At the r2SCAN level, BaY2NiO5 (space group #127) (NSP calculation) shows a ΔEf of -3.07 eV per atom.

According to our DFT code (PBE), Rh3Ru/Ru/Pt(111) at +0.5% strain has a mean d-band energy of -1.97 eV, a lowest energy of exchange with the subsurface layer of 0.19 eV, a deviation of OH above the scaling line of -0.17 eV and an ORR overpotential of 1.72 V.

According to PBE electron-phonon scattering with PBE bands corrected to HSE06, in an energy-diffusion equation, AlGaN2 (wurtzite, doping 2.9E+16 cm⁻³, layer thickness 10 µm) has an e⁻ drift velocity at breakdown of 0.820 10⁷ cm/s.

According to PBE, H–Si(CH2)–NH–Si(O)–PH2 dimers at −1% strain has a sum of the strain and steric energies of 2.63 eV per dimer.

At the r2SCAN level, a (201)-oriented LuIrSi surface (space group #62) shows a WF of 3.78 eV.

At the r2SCAN level, Y2HgO4 (space group P-3m1) shows a density of 6.62 g/cm3, an energy above the convex hull of competing phases of -18 meV per atom and an E_coh of 5.77 eV per atom.

According to VASP (PBE, half hole), NC–Si–O–Si–H dimers at +1.5% strain has a N(1s) core-electron binding energy shift of -1.16 eV and a 2p core-level shift (CLS) of the left silicon atom of 1.35 eV.

According to r2SCAN, a (100)-oriented cubic perovskite RbPaO3 surface has a surface formation energy of 1.00 J/m².

At the HSE06+D3 level, TlAlSe2 (space group I-4m2) shows a theoretical bandgap energy of 1.76 eV.

At the VASP (PBEsol with hybrid band edges) level, SnS grown in a hydrogen ambient (10^−2.5 bar, 700 °C, anion share 1) with Na at a doping level of 10^20.4 cm⁻³ and given a post-growth anneal at 275 °C (remark: hydrogen from H2 or its compound with the anion, whichever gives it the lower chemical potential; in holes, at the solubility limit) shows a doping limit in cm⁻³ (log10) of 20.55.

According to our DFT code (PBEsol), Si: the Si(001) surface with 2 Sn and 1 H added, structure 1c7173 has an E − E_initial of -0.67 eV.

At the r2SCAN level, a (10-12)-oriented LaCuSn surface (space group #194) shows a CH4 adsorption energy ΔE_ads in the molecular state from r2SCAN of -0.23 eV.